Calculated properties

Q: What does r2SCAN meta-GGA give for GdFeB4 (No. 55)?
A: The theoretical density is 7.27 g cm⁻³, the decomposition energy (negative if stable) is -2 meV/atom, the atomization energy per atom is 6.12 eV atom⁻¹ and the D(E_F) is 0.20 per eV per atom.

In experiments on InPO4·H2O (P-1), the density is 4.088 g/cm³ (triclinic, calculated from X-ray cell).
Task: estimate the r²SCAN+rVV10 result for InPO4·H2O (No. 2).
Answer: theoretical density 4.17 g cm⁻³, decomposition energy (negative if stable) -8 meV/atom and atomization energy per atom 4.70 eV atom⁻¹

Q: What does r2SCAN meta-GGA give for BaInPb (P63/mmc)?
A: The theoretical density is 7.08 g cm⁻³, the decomposition energy (negative if stable) is -17 meV/atom, the atomization energy per atom is 3.09 eV atom⁻¹ and the D(E_F) is 0.11 per eV per atom.

Task: estimate the r²SCAN+rVV10 result for MgCdSe2 (P-4m2).
Answer: theoretical density 4.50 g cm⁻³, decomposition energy (negative if stable) 14 meV/atom and atomization energy per atom 3.22 eV atom⁻¹

Q: What does r2SCAN meta-GGA give for Th2SnC2 (No. 15)?
A: The theoretical density is 9.11 g cm⁻³, the atomization energy per atom is 6.57 eV atom⁻¹ and the D(E_F) is 0.357 per eV per atom.

Q: What does r2SCAN meta-GGA give for Th2Ni3P4 (No. 115)?
A: The theoretical density is 8.68 g cm⁻³, the decomposition energy (negative if stable) is 49 meV/atom, the atomization energy per atom is 5.47 eV atom⁻¹ and the D(E_F) is 0.28 per eV per atom.

Q: What does r²SCAN+rVV10 give for NdSb3Te6 (No. 160)?
A: The theoretical density is 6.25 g cm⁻³ and the decomposition energy (negative if stable) is 42 meV/atom.

Task: estimate the r2SCAN meta-GGA result for LuIr3B2 (P6/mmm).
Answer: theoretical density 16.25 g cm⁻³, atomization energy per atom 7.08 eV atom⁻¹ and D(E_F) 0.277 per eV per atom

In the lab, KO2 (I4/mmm) shows a density of 2.14 g/cm³.
Q: What does r2SCAN meta-GGA give for potassium dioxide (No. 15)?
A: The theoretical density is 2.06 g cm⁻³, the decomposition energy (negative if stable) is 59 meV/atom and the atomization energy per atom is 3.05 eV atom⁻¹.

Q: What does SCAN give for La3YO6 (No. 148)?
A: The theoretical density is 5.76 g cm⁻³.

Task: estimate the r²SCAN+rVV10 result for Si(PO4)(OH) (No. 14).
Answer: theoretical density 3.34 g cm⁻³, decomposition energy (negative if stable) -5 meV/atom and atomization energy per atom 5.50 eV atom⁻¹

Q: What does r2SCAN meta-GGA give for Ho5Re2O12 (No. 12)?
A: The theoretical density is 9.44 g cm⁻³.